Computed values

tetragonal Ti3Tc2Sn [P4/mmm] by r²SCAN => formation energy -0.52 eV/atom
O3-NaScO2 by r²SCAN+rVV10 => formation energy -3.16 eV/atom
hexagonal LaPdPt3B [P6/mmm] by r²SCAN => formation energy -0.87 eV/atom
rutile TiO2 [P42/mnm] by r²SCAN => formation energy -3.31 eV/atom [experimental value: formation enthalpy -218 kcal/mol, or -3.15 eV/atom (rutile)]
triclinic Cu3(AsO4)2 [P-1] by r²SCAN+U => formation energy -1.18 eV/atom [experimental value: Cu3(AsO4)2 (P21/c): formation enthalpy -1522.6 kJ/mol (298 K)]
BiInTe [P-3m1] by r²SCAN+rVV10 => formation energy -0.27 eV/atom
tetragonal Ag2ZnSiTe4 [I-4] by r²SCAN => formation energy -0.23 eV/atom
cubic Rb2WBr6 [Fm-3m] by r²SCAN => formation energy -1.27 eV/atom [experimental value: formation enthalpy -1106 kJ/mol (single crystal, 298 K)]
orthorhombic K2PbIn2O6 [Cmcm] by r²SCAN => formation energy -1.62 eV/atom
CrCo6Ga5 [Cmmm] by r²SCAN => formation energy -0.14 eV/atom
monoclinic Y2OsGa3 [Cm] by r²SCAN => formation energy -0.58 eV/atom
monoclinic Bi2InSe4I [C2/m] by r²SCAN+rVV10 => formation energy -0.53 eV/atom
Ni2N [P4/mmm] by r²SCAN => formation energy 0.09 eV/atom
tetragonal (NO)(BrF4) [I4cm] by r²SCAN+rVV10 => formation energy -0.82 eV/atom
trigonal BiGeTe3 [P-31m] by r²SCAN+rVV10 => formation energy -0.19 eV/atom
phase Egg (AlSiO3(OH)) by r²SCAN+rVV10 => formation energy -2.72 eV/atom
hexagonal CaNi2Al [P63/mmc] by r²SCAN+rVV10 => formation energy -0.33 eV/atom
cubic K2Sn2O3 [I213] by r²SCAN+rVV10 => formation energy -1.64 eV/atom
orthorhombic ScTi2N3 [Immm] by r²SCAN => formation energy -2.01 eV/atom
ScAsTe [P4/nmm] by r²SCAN => formation energy -1.08 eV/atom
tetragonal La2O2Te [I4/mmm] by HSE => formation energy -3.18 eV/atom
orthorhombic Sc4Te3Se [Cmmm] by r²SCAN => formation energy -1.40 eV/atom
CaMn2Ge2 [I4/mmm] by r²SCAN => formation energy -0.52 eV/atom
monoclinic Co3GeSe5 [P2/m] by r²SCAN => formation energy -0.31 eV/atom